Computed values

Formula & Space group & Theory & Result \\
\hline
NaCuMnSe2 & P3m1 & r²SCAN & G 21 GPa; Young's modulus (Y) 55 GPa \\
KBa5Hf4RuTcO18 & P2/m & HSE & volume per atom 14 Å³ per atom \\